Simulation summary

Formula & System & Functional & Remark & Result \\
\hline
N_Si defect near the polar-face SiO$_{2}$/4H-SiC interface & in 4H-SiC, 0.6 Å from C-face SiO$_{2}$/4H-SiC(000$\bar{1}$) interface 2, site coordinated by 4 C & HSE06 & one site in one model; this method missed its lab check & isotropic hyperfine constant a$_{iso}$ for C$\bar{1}$3 on the atom carrying the most spin, charge state -2 119.6 MHz \\
amorphous InGaZnO_x (In/Ga/Zn molar ratio 4/2/3) & In atom (with a share of the trapped electrons; neighbours O at 2.13, 2.20, 2.20 and 2.52 Å; nearest metal In at 2.96 Å; 4.1 Å from the defect) at an O vacancy holding one H (charge -1; as H on metal; the missing O was bonded to 1 In, 1 Ga and 1 Zn; nearest metals Ga at 1.8 Å, Zn at 2.5 Å, In at 2.6 Å, Zn at 3.0 Å and In at 3.5 Å) & r2SCAN ΔSCF & not checked against measurements; a learned potential made the glass; it may ionize in a larger cell; metals trap two of the electrons, and in HSE06 such forms are almost never as stable as charge +1; without the cell's charged background, about 0.2 eV higher per unit of positive charge & In 3d core-level binding energy shift relative to the In average in the defect-free film -0.61 eV \\
clean (0001) surface of ruthenium & band of the C-H stretch of CH2 bonded to C and two Ru (the lower in wavenumber of 2 such; 2 modes per cell) at the reacting site after the step Et* → CH2=CH2* + H* (earlier: Et is adsorbed alone), in-plane cell area of 1.0 nm² & PBEsol & the product may have lower forms & mean length of the bonds involved in the stretch 1.172 Å \\
interstitial H in a stack of amorphous ZrO2 between TiN(001) electrodes with 5.2 more O per nm² & 2.7 Å inside the electrode from interface 1, 8.6×10¹³ per cm² & PBEsol & one site in one model; its own relaxation would lower it; not checked against measurements & formation energy with E$_{F}$ at the electrode Fermi level, relative to H$_{2}$ molecules 2.03 eV \\